Computed values

DFT (PBEsol) gives Pb3S2Se (Immm) a Debye temperature from elastic constants of 220.9 K.
HSE06 hybrid DFT gives a 2D sheet of LiSbSe2 (P4/nmm) (1-layer) (remark: doubtful: the gap is so narrow that the bands may be crossed or inverted) a theoretical E_gap of 0.1 eV.
PET-OMat-S (machine-learned potential) gives a (0001) slab of corundum-type diindium trioxide (4.9 Å thick layer) a surface energy γ of 1.1 J/m^2.
r2SCAN meta-GGA predicts that Mg3ZnSeS3 (Cm) has a V/N of 23 Å^3/atom.
DFT (PBEsol) predicts that InGa3O6 (R3) has a mean electronic dielectric constant ε∞ of 4.588, a mean long-wavelength refractive index of 2.142 and an extraordinary minus ordinary refractive index of -0.037.
vdW-DF-C09 predicts that TaSnSe4 (P2/m) has a V/N of 25 Å^3/atom.
DFT (PBEsol) predicts that the (11-20) surface of NiAs-type PtSn (P63/mmc) (4.1 Å film) has a work function Φ of 4.7 eV.
When SiO2 (amorphous) is measured, the ionisation energy is 9.4 eV. DFT (PBE) gives a (100) slab of alpha-cristobalite silicon(IV) oxide (P41212) (7.6 Å thick layer) an ionisation energy of 8.0 eV.
As measured, Al0.2Ga0.8As (alloy, F-43m) has a band gap of 1.76 eV (film, low temperature, -400 mV bias, photocurrent onset). mBJ gives a Sn-on-As substitution (next to 4 Ga) in AlGa4As5 (I-4) (1/15 substitution) a theoretical width of the largest electronic gap close to EF of 1.438 eV and a theoretical energy of the lowest unoccupied state relative to the highest occupied state of 0.000 eV.
PET-OMat-S (machine-learned potential) gives a (11-20) slab of Ga4AlP5 (R3m) (7.6 Å thick layer) a surface energy γ of 0.8 J/m^2.
r2SCAN meta-GGA gives a (11-20) slab of WC-type tantalum(III) nitride (5.9 Å thick layer) a density of states within about 0.2 eV of the Fermi energy of 0.542 states/eV per atom.
r2SCAN meta-GGA gives the neutral Cr vacancy in ZnCr2O4 (zinc chromite) (I41/amd) (periodic cell with 28 atoms) an average displacement of first-nearest-neighbor atoms away from the defect site of 0.168 Å and a largest displacement magnitude among host-lattice atoms of 0.231 Å.
DFT (PBEsol) predicts that a (10-10) slab of Cu2InGaO4 (P-3m1) (13.6 Å thick layer) has a theoretical Eg (direct) of 0.717 eV.
PET-MAD-S 1.6 (machine-learned potential) gives TaWGe2Si2 (Amm2) a compression modulus of 164 GPa.
Experimentally, bulk RbCl (Fm-3m) has a band gap of 8.3 eV. HSE06 hybrid DFT predicts that a (001) slab of rock-salt rubidium chloride (16.4 Å thick layer) has a theoretical E_gap of 6.0 eV.
DFT (PBE) predicts that the neutral Si vacancy in GeSiO4 (I-4) (periodic cell with 30 atoms) has an average displacement of first-nearest-neighbor atoms away from the defect site of -0.252 Å and a largest displacement magnitude among host-lattice atoms of 0.949 Å.
DFT (PBEsol) gives a 2D sheet of MoPBr (P63mc) (1-layer) a theoretical Eg (direct) of 0.284 eV.
r2SCAN meta-GGA gives a (010) slab of TiVO4 (Cmmm) (9.9 Å thick layer) a theoretical E_gap of 0.0 eV.
DFT (PBEsol) predicts that a (11-20) slab of In2GaSb3 (P3m1) (6.8 Å thick layer) has a mean nearest-neighbour distance of 2.738 Å, a z_max − z_min of the slab's atomic positions of 5.208 Å and a min. internuclear distance of 2.631 Å.
PBE+D3(BJ) predicts that a 2D sheet of alpha-tin(II) oxide (P4/nmm) (N = 4 layers) has a mean nearest-neighbour distance of 2.243 Å, a geometric thickness (center to center of the outermost atoms) of 16.69 Å and an average interlayer spacing of 4.782 Å.
PBE+D3(BJ) gives the (100) surface of CuIn2PS2 (I-4m2) (4.0 Å film) an electron affinity (EA) of 4.0 eV.
DFT (PBE) gives substitutional In in hcp metallic silver (P63/mmc) (4.17% In doping) a density of states within about 0.4 eV of the Fermi energy of 0.297 states/eV per atom.
DFT (PBEsol) gives a neutral Ag-on-In antisite in Cu3Au-type Ag3In (periodic cell with 32 atoms) (remark: doubtful: the k-mesh, or the interpolation on it, may be too coarse) a density of states within about 0.4 eV of the Fermi energy of 0.284 states/eV per atom.
r2SCAN meta-GGA gives a 2D sheet of WMoTe4 (Cm) (N = 2 layers) a theoretical E_gap of 1.1 eV.
DFT (PBE) gives Na2BaMgN2O8 (P-3) a compression modulus of 69 GPa.
PBE+rVV10L gives the neutral Se vacancy (next to 3 Ge) in SnGe3TeSe3 (Pm) (periodic cell with 32 atoms) a theoretical width of the largest electronic gap close to EF of 0.468 eV and a theoretical energy of the lowest unoccupied state relative to the highest occupied state of 0.468 eV.
DFT (PBEsol) predicts that a (110) slab of sellaite (magnesium difluoride) (13.1 Å thick layer) has an electron affinity (EA) of 3.0 eV.
WC gives a slab model of the (11-20) surface of ZrB2 (zirconium boride) (around 8 angstroms thick, outermost zirconium swapped out for hafnium) a work function Φ of 4.1 eV.
MACE-MPA-0 (machine-learned potential) gives the neutral O vacancy (site 2 of 4) in Mg4GeSiO8 (P3m1) (28-atom cell, chemical potentials of the pure elements) a formation enthalpy of 6.4 eV.
optB88-vdW gives a (11-20) slab of In2PAs (P3m1) (4.2 Å thick layer) a surface energy γ of 0.5 J/m^2.
DFT (PBEsol) gives a (001) slab of CoNiGeSi (P21/m) (17.5 Å thick layer) a work function Φ of 4.6 eV.
PBE0 predicts that a neutral N interstitial in Y2Sc3AlN6 (C2/m) (36-atom cell) (remark: doubtful: the step to a band edge, which was taken from another method's bands, may not hold here) has a theoretical energy of the lowest unoccupied state relative to the highest occupied state of 0.000 eV.